DFT results

We ran r2SCAN+rVV10 on ScPTe (space group Pmm2) and found that its number of 5p electrons per tellurium atom in filled states is 4.5 and its occupied Te 5p band centre relative to EF is -2.11 eV. When Ti2NbZn2 (space group P-1) is calculated with r2SCAN meta-GGA, the number of 3d electrons per titanium atom in filled states is 3.0, the occupied Ti 3d band centre relative to EF is -1.33 eV, the number of 4d electrons per niobium atom in filled states is 4.8, the occupied Nb 4d band centre relative to EF is -1.68 eV, the number of 3d electrons per zinc atom in filled states is 9.9 and the occupied Zn 3d band centre relative to EF is -7.24 eV.